First-principles data

Compound  Space group  Theory  Result  experimental value
antimony sulfoiodide (SbSI)  P3m1, No. 156  MN12-L  computed minimum vertical band gap 1.880 eV  SbSI (phase not stated): smallest direct gap = 2.03 eV (thermoabsorption)
InSb  R-3m  DFT-PBEsol  average DOS within approximately ±0.2 eV of the Fermi level 0.618 states/eV per atom; ⟨v<sub>F</sub>⟩ 10.07 10⁵ m/s  -